First-principles data

| Formula | Space group | System | Method | Formation energy E_f [eV] |
|---|---|---|---|---|
| Be₂SeS | I4̄2d | neutral point defect V_Se, in the selenium-rich limit | r2SCAN meta-GGA | 5.07 |